Computed values

dissociative electron ionisation of an isolated MoClI molecule giving neutral MoCl, I⁺ and 2 outgoing electrons was studied in r2SCAN-D4//ωB97X-D3(BJ) (remark: not checked against measurements; includes a large, rough spin-orbit shift), where its thermochemical threshold Eth(0 K) equals 13.06 eV.

Within r2SCAN-D4//ωB97X-D3(BJ), the gas-phase dissociative electron attachment e⁻ + NH2Cl → NHCl⁻ + H (remark: not checked against measurements) is found to have a thermochemical threshold Eth(0 K) of 2.59 eV.